Calculated properties

Compound & Symmetry & System & Theory & Remark & Density of states within about 0.2 eV of the Fermi level [states/eV per atom] \\
\hline
Ta3W2C5 & R-3m & at 2 GPa & WC & doubtful & 0.325 \\
L10 NiCu & P4/mmm & -1.6% biaxial strain in the (001) plane & PBEsol & doubtful & 1.083 \\